[vdW-DF-cx] InCrO2 in R-3m: calculated band-gap energy = 0.00 eV